DFT results

MoSiC2 (P3m1) / DFT (PBEsol) / bulk elastic modulus 230 GPa
PdCu<sub>6</sub>Ge (P-6m2, No. 187) / DFT (PBEsol) / bulk elastic modulus 164 GPa
LaGd<sub>2</sub>In<sub>3</sub> (P4/mmm, No. 123) / DFT (r2SCAN) / bulk elastic modulus 53 GPa
Nb<sub>2</sub>CSb MAX phase / MACE-MPA-0 (machine-learned potential) / bulk elastic modulus 195 GPa
K<sub>3</sub>SbTe<sub>3</sub> (R3m, No. 160) / DFT (PBEsol) / bulk elastic modulus 14 GPa
K<sub>2</sub>InH<sub>5</sub> (P4/mmm, No. 123) / vdW-DF3-opt1 / bulk elastic modulus 19 GPa
TiCuAl (Imma) / DFT (PBEsol) / bulk elastic modulus 135 GPa
YSc<sub>3</sub>As<sub>3</sub>S (Amm2, No. 38) / PET-OMAD-S (machine-learned potential) / bulk elastic modulus 88 GPa
La<sub>4</sub>BiAsSb<sub>2</sub> (P2/m, No. 10) / DFT (PBEsol) / bulk elastic modulus 59 GPa
SrRuCoAs<sub>2</sub> (I-4m2, No. 119) / hybrid DFT (HSE06) / bulk elastic modulus 88 GPa
Zn7Rh (Fm-3m) / PET-OMat-S (machine-learned potential) / bulk elastic modulus 107 GPa
Ra<sub>4</sub>TeSeF<sub>4</sub> (Cmmm, No. 65) / SOGGA / bulk elastic modulus 42 GPa
BaPbTe<sub>2</sub> (R-3m, No. 166) / PET-OMAD-S (machine-learned potential) / bulk elastic modulus 34 GPa
TiNb2Mo3 (Cmmm) / MACE-MPA-0 (machine-learned potential) / bulk elastic modulus 211 GPa
CsZn4P2As (P4/mmm) / DFT (PBEsol) / bulk elastic modulus 41 GPa
ordered Ba<sub>0.875</sub>Sr<sub>0.125</sub>O (P-6m2, No. 187) / rigid-ion Morse (force field) / bulk elastic modulus 57 GPa
PbSWO<sub>6</sub> (P3, No. 143) / DFT (r2SCAN) / bulk elastic modulus 47 GPa
BaPt2B2C (I4/mmm) / PET-OMat-S (machine-learned potential) / bulk elastic modulus 159 GPa
ordered In<sub>0.2</sub>Al<sub>0.8</sub>P (I-4m2, No. 119) / MACE-MPA-0 (machine-learned potential) / bulk elastic modulus 91 GPa
NaCa<sub>4</sub>B<sub>3</sub>N<sub>6</sub> (Im-3m, No. 229) / SG4 / bulk elastic modulus 88 GPa
Ca<sub>2</sub>GeTe<sub>3</sub> (P-3m1, No. 164) / PET-OMAD-S (machine-learned potential) / bulk elastic modulus 40 GPa
Sc<sub>4</sub>Ru<sub>3</sub>Ir (Im-3m, No. 229) / DFT (PBEsol) / bulk elastic modulus 164 GPa
CoZn<sub>2</sub> (P-3m1, No. 164) / PET-OMat-S (machine-learned potential) / bulk elastic modulus 106 GPa
ScCuOS (P4/nmm) / DFT (PBEsol) / bulk elastic modulus 111 GPa